First-principles data

Compound, Space group, Case, Theory, Remark, Result
MgBrI, "P3m1, no. 156", "ultrathin sheet, layer number N = 1", HSE06@PBE, -, calculated band gap 4.50 eV
Mg2ZnSi2GeP6, "Cm, no. 8", "sulfur atom occupying a phosphorus lattice site (next to 1 Ge, 2 Mg and 1 Zn), doped with 5.56% sulfur", GGA-PBEsol, -, lattice constant a 6.649 Å; lattice constant b 11.63 Å; lattice constant c 6.436 Å; mean distance from the doped site to its 4 nearest neighbours 2.372 Å; change in volume per atom -0.097 %
HfMoP, P-62m, -, GGA-PBE, -, lattice constant a 6.929 Å; lattice constant c 3.417 Å; density 10.71 g/cm³; mean distance to the nearest neighbour 2.577 Å; shortest distance between two atoms 2.446 Å
SrCa3Al6O13, "R3m, no. 160", -, SevenNet-l3i5 (machine-learned potential), -, formation energy -3.04 eV/atom
TiMo2SnS8, "C2/m, no. 12", -, r²SCAN, -, volume 20.6 Å³/atom
NbMo2WSe8, "Pmm2, no. 25", -, r²SCAN+D3(BJ), -, density of states within about 0.4 eV of the Fermi level 0.259 states/eV per atom; energy of mixing from NbMo3Se8 and NbW3Se8 in the Pmm2 structure -0.484 meV/atom
TaWS4, "Cm, no. 8", -, PBE+D3(BJ), -, lattice constant a 11.98 Å; lattice constant b 3.232 Å; lattice constant c 5.612 Å; density 7.629 g/cm³; mean distance to the nearest neighbour 2.422 Å; β of the conventional cell 99.08 °
KMg2Zn2AsO3, Amm2, -, WC, -, volume 16.9 Å³/atom
Nb6Fe7, R-3m, -, GGA-PBE, -, density of states within about 0.4 eV of the Fermi level 1.121 states/eV per atom; spin polarisation near the Fermi level -5.81 %; largest spin moment on one atom 1.413 μB
Si2GeN4, "P2_1/m, no. 11", -, HSE06@PBE, -, calculated band gap 4.97 eV
YB12, "Fm-3m, no. 225", "(001) surface, film 11.2 angstroms in thickness", r²SCAN, -, density of states within about 0.2 eV of the Fermi level 0.157 states/eV per atom
Ti3TlC, Pm-3m, "neutral Tl vacancy, 35-atom cell, from the pure elements", GGA-PBEsol, -, formation energy 3.56 eV
GaAl5PSb5, Pm, -, PET-OMat-S (machine-learned potential), -, formation energy -0.19 eV/atom
Sb3As, R-3m, "neutral As interstitial, under +1.5% of biaxial strain in the (0001) plane, 32-atom cell, As-rich", GGA-PBE, doubtful, formation energy 1.40 eV
InBP2, "R3m, no. 160", "tellurium atom occupying a phosphorus lattice site (4-fold site), on 1 of 14 sublattice sites", LAK, doubtful: it includes the strain energy of another functional's geometry, substitution energy 2.50 eV
TiS, P-6m2, "(11-20) surface, 6.4 Å film", GGA-PBEsol, -, calculated band gap 0.00 eV
Ni3Sn2, Pnma, "(001) surface, 12.3 Å film", PET-OMat-S (machine-learned potential), -, surface energy 1.18 J/m2
Sb2SeSTe, "P2/m, no. 10", "lead atom occupying an antimony lattice site (next to 2 S, 1 Se and 3 Te), on 1 of 16 sublattice sites", MACE-MPA-0+D3(BJ) (machine-learned potential), -, substitution energy -0.54 eV
rhombohedral Sb, R-3m, "(0001) surface, 7.4 Å film", GGA-PBEsol, -, surface energy 0.28 J/m2
YSc2Al2GaN6, "C2, no. 5", -, PBE0, -, calculated band gap 3.04 eV
TaWN2, Imm2, "neutral W vacancy, 32-atom cell", LDA, -, density of states within about 0.4 eV of the Fermi level 0.227 states/eV per atom
ZrTaC2, P4/mmm, "(110) surface, 6.8 Å film", GGA-PBE, doubtful: it includes the strain energy of another functional's geometry, surface energy 1.45 J/m2
ordered TiGe0.5Si1.5, "C2, no. 5", "(100) surface, film 4.2 angstroms in thickness", GGA-PBE, doubtful: it includes the strain energy of another functional's geometry, surface energy 1.51 J/m2
AlTaO4, "C2/c, no. 15", "(010) surface, film 5.0 angstroms in thickness", GGA-PBEsol, -, calculated smallest direct gap 3.383 eV